Crystal & Space group & Theory & Result \\
\hline
Pd6ScSb & P4/mmm, No. 123 & DFT (PBEsol) & intrinsic resistivity at 300 K 26.2 μΩ·cm \\
In6Zn3HfLa2 & C2/m, No. 12 & PET-MAD-S 1.6 (machine-learned potential) & bulk modulus B 55 GPa \\